crystal & space group & system & functional & remark & result \\
\hline
an N dangling bond (backed by two Si) with added F near the interface of Si3N4 on Si(001) & - & 0.6 Å into the amorphous Si3N4 from interface 2 & r²SCAN & one site in one model; the site was built around H, so may be tight; a lower structure may be missing; not checked against measurements & binding energy Eb with respect to a free F atom (EF at the Si VBM, Eb > 0 if bound) 0.72 eV; fluorine binding energy referenced to the free atom for a Fermi level in the middle of the silicon band gap (positive when bound) 0.34 eV; BE relative to gas-phase atomic F (EC − EF = 0 in Si, positive = favorable binding) -0.04 eV \\
cubic rhodium (Rh) & Fm-3m, No. 225 & vacancy-assisted Si migration, substituting for Rh, as a complex with a vacant Rh site & r²SCAN & this method missed its lab check on differences between solutes & intrinsic diffusion activation energy (equilibrium vacancies) 2.88 eV; diffusion activation energy at constant vacancy concentration 1.04 eV \\
tetragonal zirconium trialuminide (ZrAl3) & I4/mmm, No. 139 & (101) surface, outer planes as cut: Al/Al/Al/Zr at depths of 0.0/0.5/1.0/1.5 Å, axes: 4.0 × 4.0 × 17.3 Å & r²SCAN+rVV10//rev-vdW-DF2 & not checked against measurements & surface energy γ (at mid-range chemical potentials) 2.11 J m⁻² \\
Nb lattice-matched in-plane to an Rh(110) substrate & - & - & r²SCAN+rVV10 & - & equi-biaxial in-plane strain referenced to volume-matched fcc (110) (positive = tensile) -8.7 % \\
surface dissociation step Al(CH2CHCH2)Cl2* + * → Al(CH2CHCH2)Cl* + Cl* on Al/Rh-terminated RhAl(110) & - & - & rev-vdW-DF2 & this method puts whole depositions too far uphill & energy of reaction with all species adsorbed separately -0.07 eV \\
cyclo[CH2CH2CH2CH2CH2](ads) on NiSi2(111), Si-terminated & - & - & rev-vdW-DF2 & this method missed its lab check on binding energies & harmonic Gibbs free energy of adsorption at 10 Pa and 200 °C 0.75 eV; harmonic Gibbs free energy of adsorption at 10 Pa and 300 °C 0.98 eV; harmonic Gibbs free energy of adsorption at 10 Pa and 400 °C 1.21 eV \\
gas-phase reaction e + CH2FCH2 → C2H3F + H⁺ + 2e & - & parent molecule: 2-fluoroethyl radical & CCSD(T)//ωB97X-D3(BJ) & not checked against measurements & 0 K thermochemical threshold energy 14.95 eV \\
Pt5CdAs & P4/mmm & r2SCAN structure & GGA-PBEsol & - & ρλ along the a axis at constant λ 15.3 ×10⁻¹⁶ Ω m²; c-axis ρ₀λ figure of merit in the constant-mean-free-path approximation 14.3 ×10⁻¹⁶ Ω m²; resistivity-mean free path product ρλ in the constant-λ approximation (from the orientationally averaged conductivity) 15.0 ×10⁻¹⁶ Ω m² \\
TiAl3 & I4/mmm & Zn on Al's site, the lowest of the inequivalent sites & RPBE on r²SCAN geometries & not checked against measurements & solution energy of Zn relative to bulk Zn and bulk Al 0.50 eV \\
isolated neutral Al–Y diatomic system & - & projectile: Al, target: Y at rest, energy: lab frame, scattering: classical, potential: repulsive part, state: lowest found & scalar-relativistic r²SCAN & not checked against measurements & nuclear stopping cross section per target atom at a projectile energy of 130 eV 181 eV Å²; nuclear stopping cross section per target atom at a projectile energy of 391 eV 302 eV Å²; nuclear stopping cross section per target atom at a projectile energy of 1303 eV 481 eV Å²; nuclear stopping cross section per target atom at a projectile energy of 3910 eV 672 eV Å² \\
the gas-phase dissociative ionization e⁻ + CuS → Cu⁺ + S + 2 e⁻ & - & - & PBE0-D3(BJ)//ωB97X-D3(BJ) & not checked against measurements & 0 K thermochemical threshold energy 10.87 eV \\
clean amorphous HfO2 surface & - & ligand transfer O* + COCl2 → O-COCl* + Cl*, which hands Cl to a top Hf atom (originally bonded to 5 O), 1.19 nm² slab cell & rev-vdW-DF2//r²SCAN+rVV10 & not checked against measurements; one patch of a glass that a learned potential made & initial-state adsorption energy E_ads (negative values indicate binding) -0.90 eV; reaction energy with the separated reactants as the zero of energy -2.89 eV; reaction energy ΔE = E(product) − E(separated reactants), most favorable site found -3.35 eV \\
the reactant complex of the gas-phase reaction MoH2Cp2 + C6H5OH → MoH(OC6H5)Cp2 + H2 & - & singlet; second reactant: a molecular model of a phenolic hydroxyl; surface modeled: an oxidised carbon mask, or a resist & PBE0-D3(BJ)//ωB97X-D3(BJ) & not checked against measurements & H − H(separated reactants) at 298 K -38.6 kJ/mol \\
α-gallium nitride & - & point defect Fe_i, charge +2, spin 2, about Cs symmetry, nucleus: Ga with 4 N at 1.89 to 2.06 Å and 1 Fe at 2.52 Å, 2.52 Å from the atom with the most spin, mean of 2 alike & r²SCAN on HSE06 geometries & the sign means little, as η is near 1 & nuclear quadrupole coupling constant (NQCC) of gallium-69 33.7 MHz \\
amorphous multicomponent oxide with In, Ga and Zn cations in a mole ratio of 4:2:3 & - & O atom (of a hydroxyl; neighbours Ga at 1.90 Å (which has 5 O), Zn at 1.96 Å (4 O); H at 0.981 Å; 0.98 Å from the defect) at interstitial H (charge -1; as a hydroxyl; nearest metals Zn at 2.4 Å, Ga at 2.5 Å, Zn at 3.0 Å, In at 3.2 Å and Ga at 3.3 Å) & HSE06 ΔSCF on r²SCAN geometries & a learned potential made the glass; it may ionize in a larger cell; metals trap two of the electrons, and in HSE06 such forms are almost never as stable as charge +1; includes a lasting rearrangement of the glass; without the cell's charged background, about 0.2 eV higher per unit of positive charge & oxygen 1s core-level binding energy minus its mean value in the film without defects 1.47 eV \\
monoclinic molybdenum tetrabromide (MoBr4) & C2/m, No. 12 & - & RPBE//rev-vdW-DF2 & not checked against measurements; open d shells are described poorly without a U & formation energy (from solid Mo and Br₂ gas) -0.46 eV/atom \\